First-principles data

- SnPuRbTe3 (P21/m): HSE computed E_gap 1.21 eV
- PtPdNi2 (Cmmm): r²SCAN Ni atomic magnetic moment μ(Ni) 0.97 μB, Pd atomic magnetic moment μ(Pd) 0.34 μB, Pt atomic magnetic moment μ(Pt) 0.36 μB
- NiPd2As4 (C2/m): r²SCAN Ni 3d orbital occupancy per atom 8.8, Ni 3d-band center vs. EF (occupied states) -2.72 eV, Pd 4d orbital occupancy per atom 9.1, Pd 4d-band center vs. EF (occupied states) -3.89 eV, As 4s orbital occupancy per atom 1.7, As 4s-band center vs. EF (occupied states) -11.35 eV
- Cr3Nb2Si (R-3m): r²SCAN zz component of the Nb electric-field-gradient tensor in its principal axis system -3.29 ×10²¹ V/m², EFG asymmetry (Nb) 0.00, abs(CQ) for Nb 25.5 MHz, highest zero-field quadrupole resonance frequency of the Nb nuclei 4.24 MHz, zz component of the Cr electric-field-gradient tensor in its principal axis system 4.86 ×10²¹ V/m², EFG asymmetry (Cr) 0.94
- Ga5Au7 (P-1): r²SCAN real part of the dielectric constant at a wavelength of 633 nm -18, imaginary part of the dielectric function at 633 nm 24
- C39H32CuIOP2 (P1): r2SCAN+rVV10 E_form -0.02 eV atom⁻¹
- Pd6SrSb4 (P-6m2): r²SCAN average Bader volume of Sr 18.5 Å3, average Bader volume of Pd 19.0 Å3, average Bader volume of Sb 21.6 Å3
- C20H12N2O2 (P-1): r2SCAN+rVV10 average QTAIM charge of C 0.18 e, average QTAIM charge of H 0.14 e, average QTAIM charge of O -1.23 e, average QTAIM charge of N -1.36 e
- C6H10N8O12Sr (C2/c): r2SCAN+rVV10 C44 3.9 GPa, C55 15.4 GPa, C66 12.0 GPa, C15 3.9 GPa, C25 1.0 GPa, C35 -1.9 GPa
- RbLiOsBr6 (P312): r2SCAN+rVV10 E_form -0.92 eV atom⁻¹
- NiCo3N (Pm-3m): r²SCAN interband contribution to ε2 at 0.5 eV 42, interband contribution to ε2 at 0.75 eV 38, interband contribution to ε2 at 1 eV 37, interband contribution to ε2 at 1.25 eV 27, interband contribution to ε2 at 1.5 eV 23, interband contribution to ε2 at 2 eV 18
- AlTi4Ge6Si (I-4m2): r²SCAN volume per atom 15.7 Å³/atom